DFT results

compound; space group; system; experimental value; theory; calculated max. energy gap near E_F [eV]; calculated ε(lowest unoccupied) − ε(highest occupied) [eV]
Cu₂ZnSnSe₄; I-42m, tetragonal; Zr substitutional on Sn (Zr_{Sn}), 1 in 5; undoped Cu2ZnSnSe4 (I-4): band gap = 1.0 eV (direct); LC-ωPBE; 5.702; 5.702
HfGeO₄; C2/c, monoclinic; neutral O vacancy (V_{O}), 24-atom cell; -; HSE06@PBE; 4.123; 4.123